| Formula | Symmetry | System | Theory | Remark | Average electron effective mass [m_0] |
|---|---|---|---|---|---|
| rock-salt sodium bromide | - | +2% axial strain in the [110] direction | r2SCAN | - | 0.33 |
| Ca2PtO4 | #65 | - | rMS-RPBEl | - | 1.62 |
| Ba2LaTaS6 | #148 | - | r2SCAN+D3(BJ) | - | 0.47 |
| GeSi11 | P-4m2 | - | TASK | - | 0.26 |
| ordered BeCdS1.5Te0.5 | #160 | - | HISS | - | 0.26 |
| ordered In0.5Ga0.5S0.25Se0.75 | #8 | - | r2SCAN+D3(BJ)-ATM+SOC | - | 0.18 |
| ZnCdTi4O10 | Amm2 | - | GFN1-xTB (tight binding) | - | 1.00 |
| Ba2Zn2O2SeTe | P3m1 | - | PBEsol | - | 0.21 |
| Zn3WN4 | #121 | - | PBEsol | doubtful | 0.65 |
| YLu2TaO7 | Cmcm | - | GAM | doubtful | 1.56 |
| ordered LaAlSe1.5S0.5 | #8 | - | r2SCAN | - | 0.45 |
| Sc3GaAl2N6 | #156 | - | r2SCAN+SOC | - | 1.14 |
| Ga4Al2Sb3P3 | P3m1 | - | HISS | - | 0.20 |
| NaBHfO4 | #82 | - | PBEsol | - | 0.59 |
| CaMgSeS | #38 | - | TM | doubtful | 0.56 |
| Al2NP | #115 | - | HSE06 | - | 0.33 |
| Cs2MgPbCl6 | Fm-3m | - | PBEsol | - | 0.45 |
| Li2RhO2F | #164 | - | HSE06 | - | 1.19 |
| Cd3Zn3Se5Te | P3m1 | - | PBEsol | - | 0.07 |
| ordered PtBr0.5Cl2.5I | #8 | - | r2SCAN+D3(BJ) | doubtful | 0.51 |
| Al7P3As4 | #160 | - | r2SCAN | - | 0.33 |
| Na2LiInCl6 | #146 | - | r2SCAN | - | 0.89 |
| HgPb3Se3Te | R3m | - | r2SCAN | - | 0.20 |
| RbTlPb2Cl6 | R3 | - | WC | - | 0.88 |
| KAgTe | #194 | - | WC | - | 0.06 |
| Pb2MgI6 | P-31m | - | SCAN+rVV10 | - | 0.41 |
| Mg2ZnPb3Se3Te3 | #157 | - | HISS | - | 0.21 |
| ordered Cs0.5Rb0.5SrAs | #99 | - | LAK | - | 0.26 |
| RbMgBiBr6 | #149 | - | HLE17 | - | 1.76 |
| B5PAs2Sb2 | #44 | - | vdW-DF2 | doubtful | 0.32 |
| ordered Mg0.25Hg0.5Zn0.25Se | #111 | - | HSE06 | - | 0.10 |
| LaGaTeSe | #26 | - | HISS | - | 0.41 |